Computed values

[GGA-PBEsol] tetragonal IrSnO4 (I41md), (110) face, 4.6 Å film: calculated band gap = 0.00 eV
[r2SCAN+rVV10] Sn2SiS4 (P21/c), Au substituting for Sn (3-fold site), 1 in 8: net spin moment of the cell = 1 μB, largest spin moment on one atom = 0.271 μB